Calculated properties

amorphous InZnO_x (In/Zn = 1/2), O atom (bonded to 1 In and 3 Zn; 2.84 Å from the defect) at interstitial H (charge -1; as a hydroxyl; nearest metals Zn at 2.3 Å, In at 2.4 Å, Zn at 2.5 Å, Zn at 2.6 Å and In at 3.1 Å) by r2SCAN (remark: not checked against measurements; a learned potential made the glass; it may ionize in a larger cell; metals trap two of the electrons, and in HSE06 such forms are almost never as stable as charge +1; includes a lasting rearrangement of the glass; without the cell's charged background, about 0.2 eV higher per unit of positive charge; with the core hole its sign may differ) → ΔE_B(O 1s, initial state) with respect to the pristine-film O average 0.10 eV, change in the atom's initial-state O 1s binding energy on introducing the defect 0.00 eV
amorphous GaZnO_x (Ga/Zn = 5/1), O atom (bonded to 3 Ga; 3.75 Å from the defect) at interstitial H (charge -1; as H on metal; nearest metals Zn at 1.7 Å, Ga at 1.7 Å, Zn at 2.8 Å, Ga at 3.1 Å and Ga at 3.1 Å) by r2SCAN (remark: not checked against measurements; a learned potential made the glass; usually not the lowest form at this charge; without the cell's charged background, about 0.2 eV higher per unit of positive charge; with the core hole its sign may differ) → ΔE_B(O 1s, initial state) with respect to the pristine-film O average -0.04 eV, change in the atom's initial-state O 1s binding energy on introducing the defect -0.26 eV
In-Ga-Zn oxide (amorphous, 1:3:6 metal atomic ratio), O atom (bonded to 1 In, 1 Ga and 1 Zn; 3.47 Å from the defect) at an O vacancy (charge +2; the missing O was bonded to 1 In and 3 Zn; nearest metals Zn at 2.2 Å, Zn at 2.2 Å, Zn at 2.3 Å, In at 2.4 Å and Zn at 3.0 Å) by r2SCAN (remark: not checked against measurements; a learned potential made the glass; includes a lasting rearrangement of the glass; without the cell's charged background, about 0.2 eV higher per unit of positive charge; with the core hole its sign may differ) → ΔE_B(O 1s, initial state) with respect to the pristine-film O average -0.29 eV, change in the atom's initial-state O 1s binding energy on introducing the defect 0.02 eV
In-Ga-Zn oxide (amorphous, 4:1:1 metal atomic ratio), O atom (bonded to 4 In; to 3 In without the defect; 2.55 Å from the defect) at interstitial H (charge -1; as a hydroxyl; nearest metals Zn at 2.3 Å, In at 2.6 Å, In at 2.6 Å, Zn at 2.9 Å and In at 3.0 Å) by r2SCAN (remark: not checked against measurements; a learned potential made the glass; it may ionize in a larger cell; metals trap two of the electrons, and in HSE06 such forms are almost never as stable as charge +1; without the cell's charged background, about 0.2 eV higher per unit of positive charge; with the core hole its sign may differ) → ΔE_B(O 1s, initial state) with respect to the pristine-film O average -0.19 eV, change in the atom's initial-state O 1s binding energy on introducing the defect -0.01 eV
amorphous InGaO_x (In/Ga = 3/1), O atom (bonded to 3 In and 1 Ga; 2.91 Å from the defect) at an O vacancy holding two H (charge 0; as two H on metals; the missing O was bonded to 3 In and 1 Ga; nearest metals Ga at 2.1 Å, In at 2.2 Å, In at 2.2 Å, In at 2.3 Å and In at 3.6 Å) by r2SCAN (remark: not checked against measurements; a learned potential made the glass; with the core hole its sign may differ) → ΔE_B(O 1s, initial state) with respect to the pristine-film O average -0.23 eV, change in the atom's initial-state O 1s binding energy on introducing the defect -0.05 eV
In-Ga-Zn oxide (amorphous, 1:4:1 metal atomic ratio), O atom (bonded to 3 Ga; 3.61 Å from the defect) at an O vacancy holding two H (charge +2; as one H on metal and a hydroxyl; the missing O was bonded to 1 In, 1 Ga and 2 Zn; nearest metals Zn at 1.9 Å, Zn at 2.0 Å, Ga at 2.2 Å, In at 2.4 Å and Ga at 3.5 Å) by r2SCAN (remark: not checked against measurements; a learned potential made the glass; the structure isn't a minimum in HSE06; without the cell's charged background, about 0.2 eV higher per unit of positive charge; with the core hole its sign may differ) → ΔE_B(O 1s, initial state) with respect to the pristine-film O average 0.03 eV, change in the atom's initial-state O 1s binding energy on introducing the defect 0.03 eV
amorphous InGaO_x (In/Ga = 1/2), O atom (bonded to 1 In and 2 Ga; 3.98 Å from the defect) at interstitial H (charge +1; as a hydroxyl; nearest metals Ga at 2.6 Å, Ga at 2.6 Å, Ga at 2.7 Å, Ga at 3.1 Å and In at 3.3 Å) by r2SCAN (remark: not checked against measurements; a learned potential made the glass; includes a lasting rearrangement of the glass; without the cell's charged background, about 0.2 eV higher per unit of positive charge; with the core hole its sign may differ) → ΔE_B(O 1s, initial state) with respect to the pristine-film O average -0.56 eV, change in the atom's initial-state O 1s binding energy on introducing the defect 0.11 eV
In-Ga-Zn oxide (amorphous, 1:1:2 metal atomic ratio), O atom (bonded to 1 In and 2 Zn; 3.18 Å from the defect) at an O vacancy (charge +2; the missing O was bonded to 1 In and 2 Ga; nearest metals Ga at 1.8 Å, In at 2.4 Å, Ga at 2.7 Å, Ga at 3.2 Å and In at 3.6 Å) by r2SCAN (remark: not checked against measurements; a learned potential made the glass; without the cell's charged background, about 0.2 eV higher per unit of positive charge; with the core hole its sign may differ) → ΔE_B(O 1s, initial state) with respect to the pristine-film O average -0.50 eV, change in the atom's initial-state O 1s binding energy on introducing the defect 0.06 eV
amorphous In-Zn oxide (In:Zn = 2:1), O atom (bonded to 3 In and 1 Zn; 3.31 Å from the defect) at an O vacancy holding one H (charge -1; as H on metal; the missing O was bonded to 3 In; nearest metals In at 1.9 Å, In at 2.0 Å, In at 2.7 Å, Zn at 3.0 Å and Zn at 3.1 Å) by r2SCAN (remark: not checked against measurements; a learned potential made the glass; it may ionize in a larger cell; metals trap two of the electrons, and in HSE06 such forms are almost never as stable as charge +1; without the cell's charged background, about 0.2 eV higher per unit of positive charge; with the core hole its sign may differ) → ΔE_B(O 1s, initial state) with respect to the pristine-film O average -0.22 eV, change in the atom's initial-state O 1s binding energy on introducing the defect -0.09 eV
In-Ga-Zn oxide (amorphous, 3:2:1 metal atomic ratio), O atom (bonded to 2 In and 1 Ga; 3.27 Å from the defect) at an O vacancy (charge 0; the missing O was bonded to 2 In, 1 Ga and 1 Zn; nearest metals Zn at 1.5 Å, Ga at 1.7 Å, In at 2.2 Å, In at 2.7 Å and In at 3.2 Å) by r2SCAN (remark: not checked against measurements; a learned potential made the glass; with the core hole its sign may differ) → ΔE_B(O 1s, initial state) with respect to the pristine-film O average -0.10 eV, change in the atom's initial-state O 1s binding energy on introducing the defect -0.02 eV
amorphous InGaZnO4, O atom (bonded to 1 In and 2 Ga; 2.75 Å from the defect) at an O vacancy (charge +2; the missing O was bonded to 1 In, 1 Ga and 2 Zn; nearest metals Zn at 1.9 Å, Ga at 2.0 Å, Zn at 2.4 Å, In at 2.5 Å and Ga at 3.2 Å) by r2SCAN (remark: not checked against measurements; a learned potential made the glass; without the cell's charged background, about 0.2 eV higher per unit of positive charge; with the core hole its sign may differ) → ΔE_B(O 1s, initial state) with respect to the pristine-film O average 0.02 eV, change in the atom's initial-state O 1s binding energy on introducing the defect 0.14 eV
amorphous InGaO_x (In/Ga = 2/1), O atom (bonded to 4 In; 3.29 Å from the defect) at an O vacancy (charge +2; the missing O was bonded to 1 In and 2 Ga; nearest metals Ga at 2.1 Å, Ga at 2.2 Å, In at 2.3 Å, Ga at 3.2 Å and In at 3.5 Å) by r2SCAN (remark: not checked against measurements; a learned potential made the glass; without the cell's charged background, about 0.2 eV higher per unit of positive charge; with the core hole its sign may differ) → ΔE_B(O 1s, initial state) with respect to the pristine-film O average 0.32 eV, change in the atom's initial-state O 1s binding energy on introducing the defect 0.13 eV
amorphous In-Zn oxide (In:Zn = 1:5), O atom (bonded to 3 In and 1 Zn; 3.11 Å from the defect) at an O vacancy (charge +2; the missing O was bonded to 2 In and 2 Zn; nearest metals In at 2.4 Å, In at 2.5 Å, Zn at 2.6 Å, Zn at 2.6 Å and Zn at 3.4 Å) by r2SCAN (remark: not checked against measurements; a learned potential made the glass; without the cell's charged background, about 0.2 eV higher per unit of positive charge; with the core hole its sign may differ) → ΔE_B(O 1s, initial state) with respect to the pristine-film O average 0.32 eV, change in the atom's initial-state O 1s binding energy on introducing the defect -0.01 eV
In-Ga-Zn oxide (amorphous, 3:1:1 metal atomic ratio), O atom (neighbours In at 2.05 Å (which has 6 O), In at 2.05 Å (6 O), In at 2.11 Å (6 O)), quenched structure 7, no defects by r2SCAN (remark: not checked against measurements; a learned potential made the glass) → ΔE_B(O 1s, initial state) with respect to the pristine-film O average -0.19 eV
amorphous In-Ga-Zn oxide (In:Ga:Zn = 4:2:3), O atom (bonded to 1 In, 1 Ga and 1 Zn; 2.50 Å from the defect) at an O vacancy with one H 2.2 Å away (charge -1; as H on metal; the missing O was bonded to 2 In and 2 Ga; the metals nearest to the vacant site are In at 1.5 Å, Zn at 1.7 Å, In at 2.3 Å, Ga at 2.8 Å and Ga at 3.7 Å) by r2SCAN (remark: not checked against measurements; a learned potential made the glass; metals trap two of the electrons, and in HSE06 such forms are almost never as stable as charge +1; without the cell's charged background, about 0.2 eV higher per unit of positive charge; with the core hole its sign may differ) → ΔE_B(O 1s, initial state) with respect to the pristine-film O average -0.05 eV, change in the atom's initial-state O 1s binding energy on introducing the defect 0.37 eV
amorphous In-Ga-Zn oxide (In:Ga:Zn = 5:1:3), O atom (bonded to 2 In, 1 Ga and 1 Zn; 2.94 Å from the defect) at interstitial H (charge -1; as a hydroxyl; nearest metals Zn at 2.5 Å, Zn at 2.8 Å, In at 2.8 Å, In at 2.8 Å and Zn at 2.8 Å) by r2SCAN (remark: not checked against measurements; a learned potential made the glass; it may ionize in a larger cell; metals trap two of the electrons, and in HSE06 such forms are almost never as stable as charge +1; includes a lasting rearrangement of the glass; without the cell's charged background, about 0.2 eV higher per unit of positive charge; with the core hole its sign may differ) → ΔE_B(O 1s, initial state) with respect to the pristine-film O average 0.53 eV, change in the atom's initial-state O 1s binding energy on introducing the defect -0.27 eV
amorphous InGaO_x (In/Ga = 1/1), O atom (bonded to 1 In and 2 Ga; to 2 In and 2 Ga without the defect; 2.67 Å from the defect) at an O vacancy (charge 0; the missing O was bonded to 3 In and 1 Ga; nearest metals In at 1.7 Å, Ga at 1.8 Å, In at 2.2 Å, In at 2.6 Å and Ga at 3.0 Å) by r2SCAN (remark: not checked against measurements; a learned potential made the glass; with the core hole its sign may differ) → ΔE_B(O 1s, initial state) with respect to the pristine-film O average 0.34 eV, change in the atom's initial-state O 1s binding energy on introducing the defect 0.16 eV
amorphous In-Ga oxide (In:Ga = 1:5), O atom (bonded to 3 Ga; 2.77 Å from the defect) at an O vacancy holding one H (charge -1; as H on metal; the missing O was bonded to 3 Ga; nearest metals Ga at 1.7 Å, Ga at 1.8 Å, Ga at 2.2 Å, In at 3.2 Å and Ga at 3.4 Å) by r2SCAN (remark: not checked against measurements; a learned potential made the glass; metals trap two of the electrons, and in HSE06 such forms are almost never as stable as charge +1; without the cell's charged background, about 0.2 eV higher per unit of positive charge; with the core hole its sign may differ) → ΔE_B(O 1s, initial state) with respect to the pristine-film O average 0.34 eV, change in the atom's initial-state O 1s binding energy on introducing the defect 0.17 eV
amorphous In-Ga-Zn oxide (In:Ga:Zn = 1:2:1), O atom (bonded to 3 Ga and 1 Zn; 3.51 Å from the defect) at interstitial H (charge -1; as a hydroxyl; nearest metals Ga at 2.5 Å, Ga at 2.5 Å, Ga at 2.8 Å, In at 2.8 Å and In at 3.0 Å) by r2SCAN (remark: not checked against measurements; a learned potential made the glass; it may ionize in a larger cell; metals trap two of the electrons, and in HSE06 such forms are almost never as stable as charge +1; includes a lasting rearrangement of the glass; without the cell's charged background, about 0.2 eV higher per unit of positive charge; with the core hole its sign may differ) → ΔE_B(O 1s, initial state) with respect to the pristine-film O average 0.14 eV, change in the atom's initial-state O 1s binding energy on introducing the defect -0.04 eV
amorphous Ga-Zn oxide (Ga:Zn = 1:1), O atom (bonded to 1 Ga and 3 Zn; 4.00 Å from the defect) at an O vacancy (charge +2; the missing O was bonded to 2 Ga and 2 Zn; nearest metals Ga at 2.2 Å, Zn at 2.4 Å, Zn at 2.5 Å, Ga at 2.6 Å and Ga at 3.2 Å) by r2SCAN (remark: not checked against measurements; a learned potential made the glass; without the cell's charged background, about 0.2 eV higher per unit of positive charge; with the core hole its sign may differ) → ΔE_B(O 1s, initial state) with respect to the pristine-film O average -0.41 eV, change in the atom's initial-state O 1s binding energy on introducing the defect 0.61 eV
amorphous GaZnO_x (Ga/Zn = 1/5), O atom (bonded to 1 Ga and 3 Zn; 3.60 Å from the defect) at an O vacancy holding one H (charge -1; as H on metal; the missing O was bonded to 4 Zn; nearest metals Zn at 1.6 Å, Zn at 1.8 Å, Zn at 2.1 Å, Zn at 2.3 Å and Zn at 3.1 Å) by r2SCAN (remark: not checked against measurements; a learned potential made the glass; it may ionize in a larger cell; metals trap two of the electrons, and in HSE06 such forms are almost never as stable as charge +1; without the cell's charged background, about 0.2 eV higher per unit of positive charge; with the core hole its sign may differ) → ΔE_B(O 1s, initial state) with respect to the pristine-film O average 0.23 eV, change in the atom's initial-state O 1s binding energy on introducing the defect -0.58 eV
In-Ga-Zn oxide (amorphous, 2:1:2 metal atomic ratio), O atom (bonded to 2 In, 1 Ga and 1 Zn; 3.51 Å from the defect) at interstitial H (charge +1; as a hydroxyl; nearest metals Zn at 2.5 Å, In at 2.7 Å, Zn at 2.7 Å, In at 2.8 Å and In at 3.5 Å) by r2SCAN (remark: not checked against measurements; a learned potential made the glass; includes a lasting rearrangement of the glass; without the cell's charged background, about 0.2 eV higher per unit of positive charge; with the core hole its sign may differ) → ΔE_B(O 1s, initial state) with respect to the pristine-film O average 0.23 eV, change in the atom's initial-state O 1s binding energy on introducing the defect 0.70 eV
amorphous GaZnO_x (Ga/Zn = 1/2), O atom (bonded to 1 Ga and 3 Zn; 2.56 Å from the defect) at an O vacancy holding two H (charge +2; as one H on metal and a hydroxyl; the missing O was bonded to 1 Ga and 3 Zn; nearest metals Ga at 1.7 Å, Zn at 2.3 Å, Zn at 2.8 Å, Zn at 3.0 Å and Zn at 3.4 Å) by r2SCAN (remark: not checked against measurements; a learned potential made the glass; without the cell's charged background, about 0.2 eV higher per unit of positive charge; with the core hole its sign may differ) → ΔE_B(O 1s, initial state) with respect to the pristine-film O average 0.28 eV, change in the atom's initial-state O 1s binding energy on introducing the defect 0.49 eV
amorphous form of Ga2O3, O atom (bonded to 3 Ga; 3.44 Å from the defect) at an O vacancy (charge 0; the missing O was bonded to 3 Ga; nearest metals Ga at 1.6 Å, Ga at 1.7 Å, Ga at 1.8 Å, Ga at 3.2 Å and Ga at 3.4 Å) by r2SCAN (remark: not checked against measurements; a learned potential made the glass; with the core hole its sign may differ) → ΔE_B(O 1s, initial state) with respect to the pristine-film O average 0.48 eV, change in the atom's initial-state O 1s binding energy on introducing the defect 0.03 eV